Formula	Symmetry	Case	Method	Remark	ω_max(Γ) [cm^-1]
Ni2In3Bi	Fmm2	-	PBEsol	without LO-TO splitting	186
C3H9ISn	P21/m	-	r2SCAN+D3(BJ)	without LO-TO splitting	3158
NbCu7	Fm-3m	-	MACE-MPA-0 (machine-learned potential)	without LO-TO splitting	244
CaAgBi2	P4/nmm	-	HSE12	without LO-TO splitting	162
Mn4GaPb3	R3	-	SevenNet-l3i5 (machine-learned potential)	without LO-TO splitting	220
Al4ZrGeS10	Amm2	-	SevenNet-0 (machine-learned potential)	without LO-TO splitting	422
AuGaSe2	R-3m	-	PBEsol	without LO-TO splitting	265
CmPt2	Fd-3m	under an applied pressure of 12 GPa	LDA	without LO-TO splitting	270